Within DFT (PBEsol), SrTi₂GeO₆ [P4/mmm, no. 123] (at a pressure of 2 GPa) is found to have a unit-cell parameter a of 3.854 angstrom, a cell length c of 7.697 angstrom, a D_calc of 5.114 g/cc and an average nearest-neighbour interatomic distance of 2.079 angstrom.